{"compound": "polar Pca2_1 Hf0.5Zr0.5O2(001) slab between the (110) faces of two tungsten electrodes shorted together", "system": "8 cation planes thick, ordered alloy, bcc W strained to fit the film, abrupt single-domain model, polarization counted from cubic fluorite, with 1/2 F added for each outermost cation at its top interface, polarized toward the top interface, at the interface that the polarization points away from", "method": "r2SCAN+rVV10", "remark": "not checked against measurements", "height of the first electrode layer above the film's outermost cations [angstrom]": 2.81, "buckling of the first electrode layer [angstrom]": 0.23, "total Bader charge in the interface-side half of the electrode slab [e/nm²]": 3.31, "average Bader charge per O atom in the film's outermost O layer [e]": -1.25, "greatest out-of-plane protrusion of the film's O atoms past its interfacial cation layer [angstrom]": 1.49}